BEEF-vdW predicts that cubic LiI has a zone-center TO phonon frequency of 108 1/cm. Measurements on it find a zone-centre TO phonon of 144 cm⁻¹ (NaCl structure).